Simulation summary

When substitutional Ir on the Si site (Ir(Si)) in 3C-carborundum [F-43m] (q = +1, n_def = 1 × 10²⁰ cm⁻³, no scattering by free carriers) is calculated with PBEsol (partly with r2SCAN force constants) + T-matrix and Boltzmann transport (remark: the same calculation in r2SCAN missed its lab check on dopants that give free carriers; the defect's scattering is probably a little low; from a small supercell, whose images affect the defect strongly), the relative reduction in κph (300 K) is 67 % and the extra thermal resistivity at room temperature is 4.1 m K/kW.